crystal, symmetry, system, functional, result
GeSiO4, "Cmmm, orthorhombic", -, RPBE, computed band-gap energy 3.14 eV
Cd4S3Se, "P3m1, trigonal", -, GLLB-SC, average electron effective mass 0.15 m_0
cubic KCdF3, -, -, GGA-PBEsol, density 4.073 g/cm3; mean nearest-neighbour distance 2.381 Å; unit-cell parameter a 4.397 Å; K-site bond length averaged over the 12 nearest neighbours 3.109 Å
MgZnO2, "R3m, rhombohedral", at 2 GPa, GGA-PBEsol, average electron effective mass 0.25 m_0